First-principles data

With r²SCAN, we obtain for monoclinic Ba2Pd2Ga (C2/c) a Ba 5d PDOS at EF (states/eV/Ba atom) of 0.27, a Pd 4d PDOS at EF (states/eV/Pd atom) of 0.13, a Ga 4s PDOS at EF (states/eV/Ga atom) of 0.029 and a Ga 4p PDOS at EF (states/eV/Ga atom) of 0.39.

With r²SCAN, we obtain for trigonal Mg4Pd3Pt2 (P-3m1) a mean atoms-in-molecules (AIM) charge on Mg of 1.60 e, a mean atoms-in-molecules (AIM) charge on Pd of -0.97 e and a mean atoms-in-molecules (AIM) charge on Pt of -1.74 e.

With r²SCAN, we obtain for orthorhombic Sc2MgIn5 (Pbam) (remark: metallic, and in good metals electrons carry most of the heat) a Pugh's ratio B/G of 1.62, a longitudinal speed of sound of 4.32 km/s, a transverse sound velocity of 2.51 km/s, an average sound velocity of 2.79 km/s, a Debye temp. of 296 K and a κL,min of 0.66 W/(m·K).

With r²SCAN, we obtain for monoclinic Sr3Ga2N4 (C2/c) a bandgap pressure coefficient αP of 55.6 meV/GPa, a calculated volume deformation potential of the band gap aV of -5.45 eV, a calculated dE_g^dir/d ln V of -5.45 eV and a modulus of hydrostatic compression of 98.0 GPa.

Calculations on triclinic C13H15NO3 (P-1) with r2SCAN+rVV10 yield an elastic tensor component C44 of 7.0 GPa, an elastic tensor component C55 of 13.1 GPa, an elastic tensor component C66 of 9.6 GPa, an elastic tensor component C14 of -1.1 GPa, an elastic tensor component C15 of -8.4 GPa and an elastic tensor component C16 of 4.5 GPa.

With r²SCAN, we obtain for monoclinic CeY3N4 (P2/c) a calculated energy gap of 0.00 eV.

With r2SCAN+U+rVV10, we obtain for cubic Cs2HgMnCl6 (Fm-3m) an avg. spin mag. moment per Mn (own + induced) of 5 μB.

With r²SCAN, we obtain for tetragonal YPd4As2 (P42/mnm) a Vzz(Y) of -4.04 ×10²¹ V/m², a ηQ(Y) of 0.09, a Vzz(As) of -9.00 ×10²¹ V/m², a ηQ(As) of 0.71, a magnitude of the As quadrupole coupling constant of 67.7 MHz and a highest As NQR frequency of 36.6 MHz.

With r²SCAN, we obtain for cubic LiZrNiGa (F-43m) an E(VB) − E(VB−1) of 0.21 eV.

Calculations on monoclinic ScZrFe (C2/m) with r²SCAN yield a mean atoms-in-molecules (AIM) charge on Sc of 1.19 e, a mean atoms-in-molecules (AIM) charge on Zr of 0.53 e and a mean atoms-in-molecules (AIM) charge on Fe of -1.73 e.

With r2SCAN+rVV10 shifted to the HSE06 gap, we obtain for triclinic C10H6N2O2 (P-1) a calculated offset of the absorption onset above the band gap of 0.05 eV, a direct absorption edge (α = 10 μm⁻¹) of 2.73 eV, a direct contribution to the absorption coefficient at 589 nm of 0.00 per μm and a theoretical maximum power conversion efficiency of a 0.5 μm thick solar cell from direct absorption of 8.6 %.

With r2SCAN+U, we obtain for VP4O12 (C2/m) an effective hole mass along the crystallographic c axis of 2.2 mₑ.

Calculations on hexagonal Ca3NiIn3Ge2 (P-62m) with r²SCAN yield a magnitude of the Ni quadrupole coupling constant of 19.2 MHz, a highest Ni NQR frequency of 9.61 MHz, a Vzz(In) of -9.28 ×10²¹ V/m², a ηQ(In) of 0.28, a magnitude of the In quadrupole coupling constant of 173 MHz and a highest In NQR frequency of 28.7 MHz.

Calculations on tetragonal YZr2Rh3 (P4/mmm) with r²SCAN yield a volume-normalized absorption cross section of a small nanosphere in water (400–700 nm) of 16 μm²/μm³ and a volume-normalized absorption cross section of a small nanosphere in water (700–1350 nm) of 7.0 μm²/μm³.

With r²SCAN, we obtain for tetragonal gadolinium cuprate (I4/mmm) a mean atoms-in-molecules (AIM) charge on Gd of 2.13 e, a mean atoms-in-molecules (AIM) charge on Cu of 0.99 e and a mean atoms-in-molecules (AIM) charge on O of -1.31 e.

Calculations on monoclinic Na3Zn2RuO6 (C2/m) with r2SCAN shifted to the HSE06 gap yield a calculated offset of the absorption onset above the band gap of 0.04 eV, a direct absorption edge (α = 10 μm⁻¹) of 2.73 eV, a direct contribution to the absorption coefficient at 589 nm of 0.00 per μm and a theoretical maximum power conversion efficiency of a 0.5 μm thick solar cell from direct absorption of 11.5 %.